Simulation summary

When AlBP₂ [Pmn2₁] (+1.5% [100] uniaxial strain) is calculated with r²SCAN, the elastic strain energy is 2.214 meV atom⁻¹ and the uniaxial stress (tension positive) is 3.042 GPa. When Cs₃HF₂ [P3̄m1] is calculated with MS0, the ΔEf is -1.89 eV atom⁻¹. We ran rev-vdW-DF2 on Rb4Li2BiSb [Amm2] (-3% uniaxial strain along [001]) and found that its elastic strain energy is 1.915 meV atom⁻¹ and its uniaxial stress (tension positive) is -0.491 GPa. We ran PBEsol on InZn₂AuLa [F222] and found that its near-Fermi-level density of states (DOS, window half-width ≈ 0.4 eV) is 0.635 states/eV per atom. When SnNi₃ [I4/mmm] (-2% (110) biaxial strain) is calculated with r²SCAN, the lowest optical phonon frequency at Γ (imaginary shown as negative) is 166.7 cm-1. When TaTiLaO₆ [P3̄1c] is calculated with evGW@r2SCAN, the calculated Eg (direct) is 6.708 eV. When InBN2 [P-4m2] is calculated with WC, the electron effective mass is 0.15 m_0. When ordered Sn₀.₀₆₂₅Ge₀.₇₅Si₀.₁₈₇₅ [P3m1] is calculated with r2SCAN+SOC (remark: doubtful: it includes the strain energy of another functional's geometry), the ΔEf is 0.04 eV atom⁻¹. When SnMgTe₂ [R3̄m] (under 2 GPa pressure) is calculated with SevenNet-0 (machine-learned potential), the lowest optical phonon frequency at Γ (imaginary shown as negative) is 47.62 cm-1. When Mg₇BaO₈ [P6̄m2] is calculated with AM05, the harmonic average of the effective mass of holes over crystal directions is 1.276 m_0. We ran LDA on SnLa₂MgO₆ [R3̄] and found that its static dielectric constant ε0 is 50.0. Measurements on LaMg0.5Sn0.5O3 (alloy, P21/c) find a static permittivity of 20 (ceramic, microwave frequency). When Zr₃Mg [I4/mmm] (+1.5% (001) biaxial strain) is calculated with PET-MAD-S 1.6 (machine-learned potential), the lowest optical phonon frequency at Γ (imaginary shown as negative) is 95.92 cm-1. When TaAuAg [P4/nmm] is calculated with r2SCAN-L, the mean atomic volume is 17.8 Å³/atom. When scheelite-type lutetium vanadate [I4₁/a] is calculated with r²SCAN, the static dielectric constant ε0 is 15.9. We ran optB88-vdW on TiSn2Se6 [C2/m] and found that its ΔEf is -0.54 eV atom⁻¹. When AuLiCu2 [P4/mmm] is calculated with LDA, the mean atomic volume is 12.3 Å³/atom.